Computed values

r2SCAN with spin–orbit coupling + Boltzmann transport with a constant mean free path predicts that Co2PdTa4Se12 (C2/m, No. 12) (r2SCAN cell and atomic positions, with c > a > b) (remark: the same calculation in r2SCAN missed its lab check; without dispersion, so weakly bound layers or chains may lie too far apart; its Fermi surface is small, so slight doping could change this greatly; may not be converged; so anisotropic that a polycrystal's value can lie far from the mean; numerically unsure, as it hardly conducts in one direction) has an apparent carrier conc. n_Hall at 295 K (from magnitude of avg. R_H) of 0.0628 ×10²² cm⁻³.